crystal  case  theory  remark  dopant scattering potential for holes (rms matrix element times cell volume, between states 0.48 Å⁻¹ apart and 0.17 eV from the band edge) [eV Å³]
GaAlAs2 (P-4m2) with Si on 1.56% of the As sites (3.4×10²⁰ cm⁻³)  ordered alloy, periodic array of neutral dopants, at the undoped r2SCAN lattice, no spin-orbit coupling  DFT (r2SCAN)  not checked against measurements  51